Ga2NiPtSr (space group P4/nmm, #129), neutral Ni_Ga (4-fold site), 30-atom host supercell by HISS -> D(E) averaged from about 0.4 eV below to about 0.4 eV above E_F 0.382 states/eV per atom
InCuAgSc (space group F-43m, #216) by PBEsol -> D(E) averaged from about 0.2 eV below to about 0.2 eV above E_F 0.381 states/eV per atom, ⟨v_F⟩ 5.987 10⁵ m/s, Hill-averaged shear modulus G_H 36.41 GPa, E_VRH 97.92 GPa, C11 124.2 GPa, C12 95.45 GPa
AuTi3C (space group Pm-3m, #221), B_C, sublattice concentration 1/8 by MS-B86bl -> D(E) averaged from about 0.4 eV below to about 0.4 eV above E_F 0.558 states/eV per atom
RuO2(110) surface (space group C2/m, #12), 9.0 Å thick film by HSE03 (remark: doubtful: it includes the strain energy of another functional's geometry) -> surface formation energy 1.60 J/m^2
Zn3Al2Te6 (space group R3), neutral Al-on-Zn antisite, 33-atom cell, from the pure elements by LDA (remark: doubtful: it includes the strain energy of another functional's geometry) -> formation enthalpy 0.89 eV
Ca2Ta2O7 (space group C2/m), (110) surface, 16.3 Å film by HSE12+SOC -> computed lowest direct band-gap energy E_dir 6.150 eV
ZrP2O7(001) surface (space group Pnnm, #58), 5.4 Å thick film by r2SCAN -> surface formation energy 1.04 J/m^2
Hf4Al2S (space group P-1) by PBEsol -> D(E) averaged from about 0.4 eV below to about 0.4 eV above E_F 0.553 states/eV per atom
AlCu3(11-20) surface (space group P3m1, #156), 5.3 Å thick film by PBEsol -> D(E) averaged from about 0.2 eV below to about 0.2 eV above E_F 0.393 states/eV per atom
LiInF3 (space group P-1) by EV93 -> electron band mass 0.90 m₀
Au4Al (space group Cmmm), (010) surface, 4.9 Å film by PBEsol -> surface formation energy 1.08 J/m^2
RuNb7 (space group I4/mmm, #139) by GAM -> computed band-gap energy 0.00 eV
GaPt2Ti2Sb(110) surface (space group I-42d, #122), 8.6 Å thick film by TASK -> E_vac − E_CBM 3.78 eV
Ag3Pt2Sc3 (space group P-62m, #189) by SevenNet-l3i5 (machine-learned potential) -> C44 30.04 GPa, Poisson's ratio (Hill) 0.359, aggregate compressional wave velocity V_P 4.053 km s⁻¹, transverse elastic wave velocity in the polycrystal 1.899 km s⁻¹, Θ_D (elastic) 236.1 K
tetragonal BaO2, Be_O, sublattice concentration 1/32 by DD-r²SCANH -> computed energy of the lowest unoccupied state relative to the highest occupied state 3.049 eV
HgSe(110) surface (space group Pmn21, #31), 7.8 Å thick film by TASK -> E_vac − E_CBM 4.13 eV
TaNb2WS8 (space group Pmm2), O substituting for S (next to 1 Nb and 2 Ta), 1 in 16 by HSE06+D3(BJ) (remark: doubtful: it includes the strain energy of another functional's geometry) -> substitution energy E_sub -1.56 eV
Nb2HfC3 (space group P-3m1, #164) by MACE-MPA-0 (machine-learned potential) -> C44 206.8 GPa, Poisson's ratio (Hill) 0.252, aggregate compressional wave velocity V_P 7.673 km s⁻¹, transverse elastic wave velocity in the polycrystal 4.417 km s⁻¹, Θ_D (elastic) 642.6 K
ilmenite-type VCuO3 (space group R-3, #148), Bi_V, sublattice concentration 1/8 by HSE06 -> computed energy of the lowest unoccupied state relative to the highest occupied state 0.237 eV, M_tot per cell 2 Bohr magnetons, largest atomic spin magnetic moment 0.598 Bohr magnetons
PtLaGe3(100) surface (space group P2/m, #10), 12.7 Å thick film by r2SCAN -> D(E) averaged from about 0.2 eV below to about 0.2 eV above E_F 0.390 states/eV per atom
Ba4Ta2O9 (space group P63/m), S substituting for O (5-fold site), 1 in 18 by optB86b-vdW (remark: doubtful: it includes the strain energy of another functional's geometry) -> substitution energy E_sub 2.99 eV
ThSrK2Se4 (space group P2/m, #10), As_Se (next to 3 K, 2 Sr and 1 Th), sublattice concentration 1/16 by r2SCAN (remark: doubtful) -> largest atomic spin magnetic moment 0.571 Bohr magnetons
CdSb2Se4 (space group C2/m, #12) by HSE06+D3(BJ) -> computed widest band gap in the vicinity of the Fermi level 0.863 eV, computed energy of the lowest unoccupied state relative to the highest occupied state 0.863 eV
VMo3S6Se2 (space group Cm, #8) by r²SCAN+D3(BJ) -> D(E) averaged from about 0.4 eV below to about 0.4 eV above E_F 0.316 states/eV per atom
BiHfMg (space group P4/nmm, #129) by PBEsol -> enthalpy of formation -0.29 eV atom⁻¹
ZnAgZr4(110) surface (space group P4/mmm, #123), 9.2 Å thick film by r2SCAN -> average nearest-neighbor distance 2.887 angstrom, vertical distance between the film's topmost and bottommost nuclei 7.498 angstrom, minimum interatomic distance 2.840 angstrom
Ni2PdPt (space group P4mm, #99) by PBEsol -> D(E) averaged from about 0.4 eV below to about 0.4 eV above E_F 1.483 states/eV per atom, spin polarization near the Fermi level -42.18 %, largest atomic spin magnetic moment 0.790 Bohr magnetons
HfWSi (space group Pnma), Ir substituting for W, 1 in 8 by r2SCAN -> substitution energy E_sub -0.21 eV
Zn7S5Te2 (space group P1, #1), As_S (site 3 of 5), sublattice concentration 1/10 by r2SCAN (remark: doubtful) -> substitution energy E_sub 2.20 eV
K2HF (space group R-3m, #166) by SevenNet-0 (machine-learned potential) -> enthalpy of formation -1.42 eV atom⁻¹
TaNb2Mo2W6 (space group Cm) by r2SCAN -> enthalpy of formation -0.08 eV atom⁻¹
Ga6NiLa2(311) surface (space group Fm-3m, #225), 10.6 Å thick film by r2SCAN -> vacuum work function 3.73 eV